{"formula": "ZnCuAuHf", "sg": "#216", "xc": "optB86b-vdW", "calculated band gap [eV]": 0.00}
{"formula": "AgKCsSb", "sg": "#40", "xc": "DFT-PBEsol", "bulk modulus [GPa]": 17}
{"formula": "Cu4SiP", "sg": "#166", "xc": "DFT (LDA)", "density of states within about 0.2 eV of the Fermi level [states/eV per atom]": 0.378}
{"formula": "Sn3Mo2Sb", "sg": "#42", "xc": "HISS", "calculated band gap [eV]": 0.00}